Simulation summary

When a $\mathrm{As_{Si}}$ center in beta-trisilicon tetranitride [#176] (charge state -3) is calculated with r2SCAN, the Bader charge on a single N atom at 3.0 Å from the defect centre is -2.31 e, the Bader charge on a single Si atom at 3.0 Å from the defect centre is 3.07 e, the Bader charge on a single N atom at 3.1 Å from the defect centre is -2.32 e, the Bader charge on a single Si atom at 3.2 Å from the defect centre is 3.08 e, the Bader charge on a single N atom at 3.6 Å from the defect centre is -2.32 e and the Bader charge on a single Si atom at 3.7 Å from the defect centre is 3.07 e.
We ran r2SCAN on the $\mathrm{Va_{N}}$-$\mathrm{Ga_{Al}}$ complex in wurtzite aluminium nitride (charge +1, atom: N with 3 Al at 1.88 to 1.90 Å and 1 Ga at 1.96 Å, 2.0 Å from the defect) (remark: the vacancy's electrons may be shared out unevenly) and found that its ground-state Bader charge of N is -2.19 e and its N Bader charge variation ΔQ with respect to the perfect lattice is 0.22 e.
When the $\mathrm{H_{i}}$-$\mathrm{Sn_{Ga}}$ complex in wurtzite gallium mononitride (charge 0, atom: N with 4 Ga at 1.92 to 1.97 Å, 2.3 Å from the defect) is calculated with r2SCAN, the ground-state Bader charge of N is -1.61 e and the N Bader charge variation ΔQ with respect to the perfect lattice is 0.00 e.
When F on O's site next to N on O's site in monoclinic HfO2 [P21/c] (charge 0, on the O site with 3 Hf at 2.04 to 2.14 Å and the O site with 4 Hf at 2.14 to 2.25 Å, atom: N with 4 Hf at 2.11 to 2.19 Å, 1 F at 2.54 Å and 3 O at 2.63 to 2.72 Å, part of the defect) is calculated with r2SCAN, the ground-state Bader charge of N is -1.70 e.
We ran r2SCAN on r2SCAN+rVV10 geometries on a surface N atom (bonded to 2 H and Si, and to Mg of the adsorbate; level with the adsorbate-free surface's top heavy atom; one of 2 alike) beside intact adsorbed MgCp2 on Si(100)-2×1 surface saturated with H–Si–Si–NH$_{2}$ dimers, all oriented the same way within a row (coverage = 0.85/nm2) (remark: partly dissociated, with a bond stretched by over 18%) and found that its Bader charge on N in the ground state is -1.70 e and its final-state Bader charge of N, including the core-hole charge is -1.48 e.
We ran r2SCAN on r2SCAN+rVV10 geometries on an N atom (in H3N2; bonded to H and N, and to 2 Ir of the surface) of the adsorbed product of the step N2H4 → NHNH2* + H* (N2H4 dissociates at a bond to H) on uncovered (111) face of iridium (coverage = 0.98/nm2) (remark: the product may have lower forms) and found that its Bader charge on N in the ground state is -0.71 e, its final-state Bader charge of N, including the core-hole charge is -0.81 e and its core-hole-induced increase in the adsorbate's Bader electron count (overestimates CT) is 0.72.
We ran r2SCAN on r2SCAN+rVV10 geometries on an N atom (bonded to 2 C and Mo, and to Ru of the surface; one of 2 alike) of intact adsorbed Mo(NMe2)4 on Ru(0001) surface with a 1/4 ML p(2×2) oxygen adlayer in hcp hollow sites (coverage = 0.99/nm2) (remark: partly dissociated, with a bond stretched by over 18%) and found that its Bader charge on N in the ground state is -1.12 e, its final-state Bader charge of N, including the core-hole charge is -1.14 e, its core-hole-induced increase in the adsorbate's Bader electron count (overestimates CT) is 0.72 and its full span of initial-state N 1s XPS shifts within the set of like atoms (highest − lowest) is 0.13 eV.
We ran r2SCAN on r2SCAN+rVV10 geometries on an N atom (in C4H13MoN2; bonded to 2 C and Mo; N-C 1.46 Å, N-Mo 1.90 Å) of the adsorbed product of the step O-Mo(NMe2)3* → O-MoH(NMe2)2* + MeN=CH2 (earlier: Mo(NMe2)4 binds at O-H and loses NMe2 as HNMe2) on α-cristobalite SiO2(101) with 4.9 single silanols per nm² (coverage 0.61 per nm²) (remark: not fully relaxed in its magnetic state; the product may have lower forms) and found that its Bader charge on N in the ground state is -1.09 e, its final-state Bader charge of N, including the core-hole charge is -1.12 e and its core-hole-induced increase in the adsorbate's Bader electron count (overestimates CT) is 0.18.
We ran r2SCAN on r2SCAN+rVV10 geometries on an N atom (in C2H6N; bonded to 2 C, and to Ti of the surface) of reacted Sn(NMe2)4 (split into C6H18N3Sn (on Ti) and C2H6N (on Ti)) on bare TiN(100) (coverage 0.86 per nm²) (remark: other products may be lower) and found that its Bader charge on N in the ground state is -1.23 e, its final-state Bader charge of N, including the core-hole charge is -1.19 e and its core-hole-induced increase in the adsorbate's Bader electron count (overestimates CT) is 0.54.
We ran r2SCAN on the $\mathrm{Va_{Ga}}$-$\mathrm{N_{As}}$ complex in ZB gallium monoarsenide (charge -3, atom: N with 3 Ga at 1.92 Å, part of the defect) and found that its ground-state Bader charge of N is -1.34 e.